{"compound": "tetragonal Y2InGa5", "space_group": "I4/mmm", "method": "MACE-MPA-0 (machine-learned potential)", "remark": "without LO-TO splitting", "ω_max(Γ) [cm⁻¹]": 198}
{"compound": "tetragonal Li2SrTa2O7", "space_group": "I4/mmm", "system": "(001) plane strained biaxially by +1.2%", "method": "PBE", "remark": "without LO-TO splitting", "ω_max(Γ) [cm⁻¹]": 765}
{"compound": "CuAu-type NiPt", "method": "LDA", "remark": "without LO-TO splitting", "ω_max(Γ) [cm⁻¹]": 263}
{"compound": "tetragonal Na2LaBiSb", "space_group": "P4/nmm", "method": "PET-OMat-S (machine-learned potential)", "remark": "without LO-TO splitting", "ω_max(Γ) [cm⁻¹]": 279}